Calculated properties

H-terminated Si0.5Ge0.5(100)-(2×1) (one H per dimer atom), surface Si atom (bonded to Si and 2 Ge, and to Mo of the adsorbate; 0.1 Å below the adsorbate-free surface's top heavy atom) beside the adsorbed product of the step Si-H* + MoO2Cl2 → Si-MoO2Cl* + HCl, coverage 0.82 per nm² by r2SCAN+rVV10 (remark: one random arrangement of the alloy; the product may have lower forms) -> bond length Si-Si 2.36 Å, shortest bond length Si-Ge 2.42 Å, longest bond length Si-Ge 2.45 Å, bond length Si-Mo (to the adsorbate) 2.54 Å
bare Mo(110), surface Mo atom (bonded to 10 Mo, and to C of the adsorbate; level with the adsorbate-free surface's top heavy atom) beside intact adsorbed CO2, coverage 0.89 per nm² by PBEsol ΔSCF on r2SCAN+rVV10 geometries (remark: at best metastable, as a reacted form is lower) -> core-level Mo 3d5/2 binding energy (from the Fermi level, calibrated to one measured line) 227.60 eV, core-level Mo 3d5/2 binding-energy shift (relative to the substrate's own line) -0.30 eV